DFT results

We ran DFT-PBEsol on a neutral S-on-As antisite in a sheet of AsSbSTe2 (under +1.5% of biaxial strain in its plane, 35-atom cell) (remark: doubtful) and found that its net spin magnetic moment per cell is 0.332 μB and its maximum local spin moment is 0.048 μB.

When neutral Vac_Si (site 3 of 5) in trigonal SnSi5C6 (space group P3m1) (48-atom cell) is calculated with WC, the net spin magnetic moment per cell is 0.095 μB and the maximum local spin moment is 0.063 μB.

When V substituting for Hf in Li6Hf2O7 (space group C2/c) (1 in 4) is calculated with DFT-PBE, the net spin magnetic moment per cell is 0.999 μB.

We ran DFT-r2SCAN on Mn substituting for Co (site 4 of 8) in TaNb2Co8Ni (space group Pmm2) (12.5% Mn) (remark: doubtful) and found that its net spin magnetic moment per cell is 6.57 μB.

We ran DFT-PBEsol on neutral Vac_Ag in rhombohedral silver chromium sulfide AgCrS2 (space group R3m) (28-atom cell) and found that its net spin magnetic moment per cell is 20 μB and its maximum local spin moment is 2.554 μB.

When neutral Cd_i in inverse spinel Cd2SnO4 (space group Imma) (28-atom cell) is calculated with DFT-PBEsol (remark: doubtful), the net spin magnetic moment per cell is 0.227 μB and the maximum local spin moment is 0.036 μB.

We ran DFT (LDA) on Cl_S (site 3 of 3) in trigonal HfZrS3Se (space group P3m1) (1 in 12) (remark: doubtful) and found that its net spin magnetic moment per cell is 0.010 μB and its maximum local spin moment is 0.001 μB.

When neutral Vac_In (site 2 of 2) in trigonal scandium indium aluminum nitride Sc3In2AlN6 (space group P3m1) (36-atom cell) is calculated with DFT-PBE, the net spin magnetic moment per cell is 2.999 μB and the maximum local spin moment is 0.551 μB.

We ran DFT-PBEsol on Hg_Al in rhombohedral ordered Sc0.8Al0.2N (space group R-3m) (1 in 4) and found that its net spin magnetic moment per cell is 0.938 μB and its maximum local spin moment is 0.125 μB.

We ran DFT-HSE06 on neutral Vac_P (next to 3 Al and 1 Ga) in trigonal indium gallium aluminum phosphide InGaAl2P4 (space group P3m1) (32-atom cell) (remark: doubtful) and found that its net spin magnetic moment per cell is 0.500 μB and its maximum local spin moment is 0.040 μB.

We ran DFT-PBEsol on N_O in rhombohedral manganese oxide MnO (space group R-3m) (1 in 14) (remark: doubtful) and found that its net spin magnetic moment per cell is 0.004 μB and its maximum local spin moment is 3.855 μB.

When neutral Vac_Hf in monoclinic HfO2 (space group P21/c) (24-atom cell) is calculated with AM05, the net spin magnetic moment per cell is 4 μB and the maximum local spin moment is 0.794 μB.

When Sb_Te in trigonal HgZnSeTe (space group P3m1) (1 in 9) is calculated with r2SCAN+rVV10 (remark: doubtful), the net spin magnetic moment per cell is 0.270 μB and the maximum local spin moment is 0.043 μB.

When Br_S (next to 3 In) in hexagonal ordered In0.5Ga0.5S (space group P-6m2) (6.25% Br) is calculated with PBEsol+D3(BJ) (remark: doubtful: the moment doesn't fit the electron count, so bands are partly filled on this k-mesh), the net spin magnetic moment per cell is 0.556 μB and the maximum local spin moment is 0.091 μB.

We ran DFT-HSE06 on neutral Sn_Se in trigonal TiSnS3Se (space group P3m1) (24-atom cell) and found that its net spin magnetic moment per cell is 2 μB and its maximum local spin moment is 0.644 μB.

We ran PBEsol+D3(BJ) on Ge_Al in layered alpha-LiAlO2 (under +1% of biaxial strain in the (0001) plane ({111} on the underlying cubic axes), 1 in 13) and found that its net spin magnetic moment per cell is 1 μB and its maximum local spin moment is 0.272 μB.

When Zn_Li (6-fold site) in rhombohedral lithium titanium molybdenum oxide Li2TiMoO6 (space group R3) (12.5% Zn) is calculated with PW91 (remark: doubtful), the net spin magnetic moment per cell is 1 μB and the maximum local spin moment is 0.171 μB.

We ran vdW-DF-cx on As_S in rock-salt MgS (space group Fm-3m) (3.7% As) and found that its net spin magnetic moment per cell is 0.998 μB and its maximum local spin moment is 0.266 μB.

We ran DFT-r2SCAN on neutral Vac_Ga in rhombohedral lutetium indium gallium oxide LuIn2GaO6 (space group R3) (40-atom cell) and found that its net spin magnetic moment per cell is 3 μB and its maximum local spin moment is 0.573 μB.

We ran PBEsol+U on neutral Vac_Hf in orthorhombic ordered Ti0.5Hf0.5O2 (space group Pmma) (24-atom cell) and found that its net spin magnetic moment per cell is 2 μB and its maximum local spin moment is 0.465 μB.

We ran DFT-PBEsol on neutral Vac_C (site 2 of 6) in trigonal HfSiC2 (space group P3m1) (36-atom cell) (remark: doubtful: the moment doesn't fit the electron count, so bands are partly filled on this k-mesh) and found that its net spin magnetic moment per cell is 0.875 μB and its maximum local spin moment is 0.074 μB.

We ran PBE+D3(BJ) on neutral Vac_N (site 2 of 4) in monoclinic ordered Ge1.5Sn1.5N4 (space group C2) (28-atom cell) (remark: doubtful) and found that its net spin magnetic moment per cell is 0.443 μB and its maximum local spin moment is 0.045 μB.

When neutral Vac_Si in β-Si3N4 (space group P63/m) (28-atom cell) is calculated with DFT-PBE (remark: doubtful: the moment doesn't fit the electron count, so bands are partly filled on this k-mesh), the net spin magnetic moment per cell is 3.881 μB and the maximum local spin moment is 0.650 μB.

When neutral Vac_P in cubic ordered AlAs0.75P0.25 (space group P-43m) (32-atom cell) is calculated with DFT-PBE (remark: doubtful: the moment doesn't fit the electron count, so bands are partly filled on this k-mesh), the net spin magnetic moment per cell is 0.830 μB and the maximum local spin moment is 0.037 μB.

We ran r2SCAN+D3(BJ) on Br substituting for S (site 3 of 3) in In2Ga2S3Se (space group P3m1) (1 in 12) (remark: doubtful) and found that its net spin magnetic moment per cell is 0.280 μB and its maximum local spin moment is 0.014 μB.

We ran DFT-PBE on neutral K_i in orthorhombic K2MnPI (space group Ima2) (30-atom cell) (remark: not the ground state) and found that its net spin magnetic moment per cell is 29 μB and its maximum local spin moment is 3.957 μB.

When Te_Br (next to 2 Hg) in tetragonal ordered Cd0.5Hg0.5Br2 (space group P-4m2) (under +0.75% of biaxial strain in the (001) plane, 1 in 16) is calculated with PBE+D3(BJ), the net spin magnetic moment per cell is 1 μB and the maximum local spin moment is 0.437 μB.

When Sn_P (next to 3 Al and 1 In) in monoclinic InAl3P2As2 (space group Pm) (under +2.4% of biaxial strain in the (001) plane ({0001} on the underlying hexagonal axes), 1 in 8) is calculated with DFT (LDA) (remark: doubtful), the net spin magnetic moment per cell is 0.000 μB and the maximum local spin moment is 0.000 μB.

We ran DFT-r2SCAN on Ni_Ga in cubic cadmium zinc gallium oxide CdZnGa4O8 (space group F-43m) (1 in 8) and found that its net spin magnetic moment per cell is 1 μB and its maximum local spin moment is 0.913 μB.

We ran DFT-PBEsol on Nb_Hf in orthorhombic Zr2HfSiO8 (space group Cmmm) (1 in 4) and found that its net spin magnetic moment per cell is 0.998 μB and its maximum local spin moment is 0.751 μB.

When Bi_Pt in tetragonal rubidium platinum chloride Rb2PtCl4 (space group P4/mmm) (1 in 4) is calculated with DFT-PBE, the net spin magnetic moment per cell is 1 μB and the maximum local spin moment is 0.297 μB.

When a neutral H interstitial in antifluorite Li2S (space group Fm-3m) (48-atom cell) is calculated with rSCAN, the net spin magnetic moment per cell is 1 μB.